Computed values

trigonal ordered In₀.₁₂₅Ga₀.₇₅Al₀.₁₂₅N (P3m1, no. 156), neutral N interstitial, 48-atom cell
functional: r2SCAN
largest shift of a host atom: 0.882 Å

cubic MoV₄Zr (F-43m, no. 216), neutral missing Mo atom, 24-atom cell
functional: r2SCAN
largest shift of a host atom: 0.137 Å

monoclinic InKCs₂Br₄ (P2/m, no. 10), neutral K interstitial, 32-atom cell
functional: PBEsol
largest shift of a host atom: 1.362 Å

cubic Cu₆MgO₈ (Fm-3m, no. 225), neutral O interstitial, 30-atom cell
functional: r2SCAN
largest shift of a host atom: 0.211 Å

monoclinic SnGaAg₄ (C2/m, no. 12), neutral Sn interstitial, 24-atom cell
functional: r2SCAN
largest shift of a host atom: 3.296 Å

monoclinic SnHfCd₄O₈ (P2/m, no. 10), neutral Cd interstitial, 28-atom cell
functional: r2SCAN
largest shift of a host atom: 0.322 Å

edgarite (Nb3FeS6) (P6322), neutral H interstitial, 40-atom cell
functional: r2SCAN
largest shift of a host atom: 0.053 Å

NaBa3Ta2O9 (P-3m1), neutral O vacancy (next to 1 Ta), 45-atom cell
functional: r2SCAN
largest shift of a host atom: 0.563 Å